Computed values

formula & symmetry & case & functional & remark & magnetic moment per atom [μB per atom] & observed \\
\hline
B20 MnSi & P213 & - & PBEsol & - & 0.49 & saturation moment per atom 0.2 μB (magnetization measurement) \\
CoFe$_{2}$Pd & R3m & with the lattice vectors of Fe$_{2}$CoNi & PBE & - & 1.70 & - \\
γ-FeSi$_{2}$ & - & - & PBEsol & doubtful & 0.06 & - \\
KNi$_{2}$Pb$_{9}$ & P6/mmm & - & PBE & - & 0.00 & - \\
rock-salt FeO & - & +2.4% isotropic strain within the (111) plane & WC & - & 2.00 & - \\
AgMn$_{3}$Zn$_{2}$ & Cmmm & - & r2SCAN & - & 1.95 & - \\
CaMnO$_{6}$SrTi & Pmmm & -0.75% isotropic strain within the (001) plane & PBEsol & - & 0.30 & - \\
FeIrMn$_{2}$ & Fm$\bar{3}$m & - & PBE & - & 1.77 & - \\
F$_{12}$K$_{2}$LiMn$_{3}$ & C2/m & - & PBE+U & - & 0.22 & - \\
C15 Fe$_{2}$Zr & - & -2.25% [110] uniaxial strain & optB88-vdW & - & 0.90 & unstrained Fe2Zr (cubic Laves, Fd-3m): saturation moment per atom 1.04 μB (polycrystal, 4.2 K, saturation magnetization) \\
CoZn & P$\bar{6}$m2 & - & PBEsol & doubtful & 0.62 & - \\
ordered Mg$_{0.5}$Zn$_{0.5}$CoF$_{5}$ & C2 & - & r2SCAN & - & 0.57 & - \\